Calculated properties

formula	space group	method	BSE-calculated electron–hole binding energy of the lowest-lying spin-singlet exciton [eV]	exciton singlet–triplet splitting [meV]	oscillator strength of the first bright exciton along its strongest polarization direction [per nm³]	total oscillator strength f_tot of the first bright exciton [per nm³]	energy of the first non-dark singlet exciton relative to the lowest singlet [meV]	energy of the first bright exciton relative to the lowest singlet exciton [meV]	lab value
O2Sn	No. 227	the Bethe-Salpeter equation (on r2SCAN's bands)	0.917	264.2	3.3	3.35	418	418	O2Sn (rutile, P42/mnm): exciton binding energy 0.033 eV (single crystal, 1.3 K, Rydberg of series n = 2 to 5, exciton absorption series)